Formula, Space group, Case, Functional, Remark, Result, experiment
a free-standing (010) film of 12 cation layers cut from polar orthorhombic (Pca21) Hf0.5Zr0.5O2, -, "polar axis c, Hf and Zr in alternate planes, bare", one-shot HSE06 on r²SCAN+rVV10 orbitals and geometries, not checked against measurements, surface formation energy (mean of both faces) 1.83 J m⁻²; energy with respect to the bulk monoclinic (P21/c) phase 319.3 meV per cation; ΔE_bulk of the parent phase relative to the m-phase (P21/c) 66.1 meV per cation, -
TiN, Fm-3m, "(7 -1 1) surface, unreconstructed, vicinal to (100), second lowest-energy edge termination in PBEsol at midway chemical potentials, whose least coordinated atom is Ti with 3 neighbours, with 0.5 fewer N atoms per period than the crystal and its terraces would have", LDA on rescaled PBEsol geometries, not checked against measurements, surface formation energy (chemical potentials midway between the pure elements' limits) 2.42 J m⁻², -
a free-standing (-101) film of 5 cation layers cut from monoclinic (P21/c) ZrO2, -, bare, r²SCAN on r²SCAN+rVV10 geometries, not checked against measurements, surface formation energy (mean of both faces) 1.46 J m⁻²; energy with respect to the bulk monoclinic (P21/c) phase 643.8 meV per cation; absolute value of the vacuum-level discontinuity across the film 0.00 eV, -
a free-standing (011) film of 8 cation layers cut from monoclinic (P21/c) HfO2, -, "2×1 cell, bare", r²SCAN on r²SCAN+rVV10 geometries, not checked against measurements, surface formation energy (mean of both faces) 1.75 J m⁻²; energy with respect to the bulk monoclinic (P21/c) phase 509.2 meV per cation; absolute value of the vacuum-level discontinuity across the film 0.00 eV, -
Al-Ti compound Al3Ti, I4/mmm, "(211)-oriented surface, outer planes as cut: Al/Al/Ti/Al at depths of 0.0/0.4/0.8/1.3 Å, axes: 3.8 × 3.8 × 8.6 Å", rev-vdW-DF2, not checked against measurements; the surface reconstructs far from this termination, surface formation energy (at mid-range chemical potentials) 2.01 J m⁻²; surface formation energy (Al-poor limit) 2.04 J m⁻²; surface formation energy (Al-rich limit) 1.97 J m⁻², -
Cu-Al compound CuAl, C2/m, "(310)-oriented surface, outer planes as cut: Al/Cu/Al/Cu at depths of 0.0/0.3/0.7/0.9 Å, axes: 12.1 × 4.1 × 6.9 Å", r²SCAN+rVV10//rev-vdW-DF2, not checked against measurements, surface formation energy (at mid-range chemical potentials) 1.85 J m⁻², -
(11-20) slab in vacuum with 10 cation layers cleaved from bulk wurtzite AlN (space group P6_3mc), -, adsorbate density 1 HF/27 Å² on each face, PBEsol on r²SCAN+rVV10 geometries, not checked against measurements, "surface formation energy (mean of both faces, relative to the crystal and free HF at 0 K) 0.68 J m⁻²; energy with respect to bulk wurtzite (P63mc) and gas-phase HF at 0 K 112.7 meV per cation; adsorption energy per HF relative to the bare film (negative if favorable) -2.946 eV", -
nickel silicide NiSi, Pnma, "(001)-oriented surface, outer planes as cut: Si/Ni/Ni/Si at depths of 0.0/0.6/1.3/1.9 Å, axes: 5.2 × 3.4 × 5.6 Å", RPBE//rev-vdW-DF2, not checked against measurements, surface formation energy 1.70 J m⁻², -
Ni-Al compound NiAl, Pm-3m, "(5 4 -1) face, stepped surface with (110) terraces, unreconstructed", DFT (PBEsol), not checked against measurements, surface formation energy 1.99 J m⁻², -
Ir(465), Fm-3m, "stepped surface with (111) terraces, unreconstructed", r²SCAN+rVV10 on rescaled PBEsol geometries, not checked against measurements, surface formation energy 3.19 J m⁻², -
MoSi2, -, "(530) surface, C11b structure, unreconstructed, vicinal to (110)", r²SCAN+rVV10 on rescaled PBEsol geometries, not checked against measurements, surface formation energy 2.78 J m⁻², -
Cu-Al compound CuAl2, I4/mcm, "(211)-oriented surface, outer planes as cut: Cu/Al/Al/Al at depths of 0.0/0.2/0.5/0.7 Å, axes: 6.0 × 6.0 × 4.9 Å", optB88-vdW//rev-vdW-DF2, not checked against measurements, surface formation energy 1.18 J m⁻², -
free-standing brookite TiO2(100) slab with 6 cation layers, -, "indices based on a 9.2 × 5.4 × 5.1 Å unit cell, bare surfaces", LDA on r²SCAN+rVV10 geometries, not checked against measurements, surface formation energy (mean of both faces) 1.21 J m⁻²; absolute value of the vacuum-level discontinuity across the film 0.00 eV, -
Pb, Fm-3m, "(332) surface, unreconstructed, vicinal to (111)", LDA on rescaled PBEsol geometries, not checked against measurements, surface formation energy 0.47 J m⁻², Pb (Fm-3m): mean surface energy 0.56 J/m² (generally measured just below the melting point)
"a free-standing (111) film of 5 cation layers cut from cubic (fluorite, Fm-3m) CeO2", -, with 5 H2O taken up on each face per 51 Å² cell, r²SCAN on r²SCAN+rVV10 geometries, the same calculation in r2SCAN+rVV10 missed its lab check, "surface formation energy (mean of both faces, relative to the crystal and free H2O at 0 K) -0.31 J m⁻²; adsorption energy per H2O relative to the bare film (negative if favorable) -0.733 eV", -
Ti(01-19), P6_3/mmc, "stepped surface with (0001) terraces, unreconstructed", r²SCAN+rVV10 on rescaled PBEsol geometries, "not checked against measurements; run without spin, though a magnetic state lies lower", surface formation energy 2.46 J m⁻², "Ti (phase not stated): mean surface energy 1.7 J/m² (high temperature, printed temperature unit doubtful)"